Simulation summary

Crystal, Symmetry, Functional, Result
Al2Y5Sb, "Cmcm, orthorhombic", DFT-r2SCAN, "spin polarisation of the current, negative for the minority spin 0.0 %; lowest plasma frequency of any direction 1.05 eV; highest plasma frequency of any direction 1.50 eV; resistivity times mean free path 54.4 10⁻¹⁶ Ω m²; resistivity times mean free path, along the best axis 40.7 10⁻¹⁶ Ω m²; resistivity times mean free path, along the worst axis 73.6 10⁻¹⁶ Ω m²"
MoInS2, "P-6m2, hexagonal", r²SCAN+rVV10, "spin polarisation of the current, negative for the minority spin 0.0 %; root-mean-square Fermi velocity 7.92 10⁵ m/s; lowest plasma frequency of any direction 3.90 eV; resistivity times mean free path 14.9 10⁻¹⁶ Ω m²; resistivity times mean free path, along the best axis 14.2 10⁻¹⁶ Ω m²; resistivity times mean free path, along the worst axis 16.6 10⁻¹⁶ Ω m²"
Ir4Ba3Na, "P63/mmc, hexagonal", r²SCAN+rVV10, "spin polarisation of the current, negative for the minority spin 0.0 %; root-mean-square Fermi velocity 10.32 10⁵ m/s; lowest plasma frequency of any direction 1.45 eV; resistivity times mean free path 17.8 10⁻¹⁶ Ω m²; resistivity times mean free path, along the best axis 6.4 10⁻¹⁶ Ω m²; resistivity times mean free path, along the worst axis 154.1 10⁻¹⁶ Ω m²"
CsIn2As2, I4/mmm, r²SCAN+rVV10, "spin polarisation of the current, negative for the minority spin 0.0 %; root-mean-square Fermi velocity 9.23 10⁵ m/s; lowest plasma frequency of any direction 0.75 eV; resistivity times mean free path 35.3 10⁻¹⁶ Ω m²; resistivity times mean free path, along the best axis 24.1 10⁻¹⁶ Ω m²; resistivity times mean free path, along the worst axis 468.3 10⁻¹⁶ Ω m²"
GaFe3H, "Pm-3m, cubic", DFT-PBE, "spin polarisation of the current, negative for the minority spin -51 %; excess of the majority spin's squared plasma frequency over the minority's -6.3 eV²"
Al11Mn2W2, "P-1, triclinic", DFT-r2SCAN, "spin polarisation of the current, negative for the minority spin 0.0 %; lowest plasma frequency of any direction 1.14 eV; highest plasma frequency of any direction 2.42 eV; resistivity times mean free path 59.5 10⁻¹⁶ Ω m²; resistivity times mean free path, along the best axis 35.4 10⁻¹⁶ Ω m²; resistivity times mean free path, along the worst axis 107.8 10⁻¹⁶ Ω m²"
LaPt, Cmcm, DFT-r2SCAN, "spin polarisation of the current, negative for the minority spin 0.0 %; lowest plasma frequency of any direction 4.36 eV; highest plasma frequency of any direction 6.07 eV; resistivity times mean free path 11.3 10⁻¹⁶ Ω m²; resistivity times mean free path, along the best axis 8.5 10⁻¹⁶ Ω m²; resistivity times mean free path, along the worst axis 16.3 10⁻¹⁶ Ω m²"
HgSrSi, "P63/mmc, hexagonal", DFT-r2SCAN, "spin polarisation of the current, negative for the minority spin 0.0 %"
LiCu2Sn, P63/mmc, r²SCAN+rVV10, "spin polarisation of the current, negative for the minority spin 0.0 %; root-mean-square Fermi velocity 10.02 10⁵ m/s; lowest plasma frequency of any direction 6.03 eV; resistivity times mean free path 13.5 10⁻¹⁶ Ω m²; resistivity times mean free path, along the best axis 13.0 10⁻¹⁶ Ω m²; resistivity times mean free path, along the worst axis 13.8 10⁻¹⁶ Ω m²"
Nb3Se4, "P63/m, hexagonal", DFT-r2SCAN, "spin polarisation of the current, negative for the minority spin 0.0 %; lowest plasma frequency of any direction 0.54 eV; highest plasma frequency of any direction 2.80 eV; resistivity times mean free path 47.0 10⁻¹⁶ Ω m²; resistivity times mean free path, along the best axis 17.5 10⁻¹⁶ Ω m²; resistivity times mean free path, along the worst axis 295.8 10⁻¹⁶ Ω m²"
Ga2PtYb, "Cmcm, orthorhombic", DFT-r2SCAN, "spin polarisation of the current, negative for the minority spin 0.0 %"
Tl5Te3, "I4/mcm, tetragonal", r²SCAN+rVV10, "spin polarisation of the current, negative for the minority spin 0.0 %; root-mean-square Fermi velocity 4.65 10⁵ m/s; lowest plasma frequency of any direction 1.88 eV; resistivity times mean free path 47.2 10⁻¹⁶ Ω m²; resistivity times mean free path, along the best axis 33.5 10⁻¹⁶ Ω m²; resistivity times mean free path, along the worst axis 59.3 10⁻¹⁶ Ω m²"
Ir2NbGa, I4/mmm, DFT-r2SCAN, "spin polarisation of the current, negative for the minority spin 0.0 %"
CrB-type YSi, Cmcm, DFT-PBEsol, "spin polarisation of the current, negative for the minority spin 0.0 %"
AlAu2Li, "Fm-3m, cubic", DFT-r2SCAN, "spin polarisation of the current, negative for the minority spin 0.0 %; lowest plasma frequency of any direction 8.77 eV; highest plasma frequency of any direction 8.77 eV; resistivity times mean free path 8.9 10⁻¹⁶ Ω m²; resistivity times mean free path, along the best axis 8.9 10⁻¹⁶ Ω m²; resistivity times mean free path, along the worst axis 8.9 10⁻¹⁶ Ω m²"
Ti7C4O4, "P-3m1, trigonal", r²SCAN+rVV10, "spin polarisation of the current, negative for the minority spin 0.0 %; root-mean-square Fermi velocity 3.32 10⁵ m/s; lowest plasma frequency of any direction 0.42 eV; resistivity times mean free path 15.4 10⁻¹⁶ Ω m²; resistivity times mean free path, along the best axis 10.4 10⁻¹⁶ Ω m²; resistivity times mean free path, along the worst axis 799.6 10⁻¹⁶ Ω m²"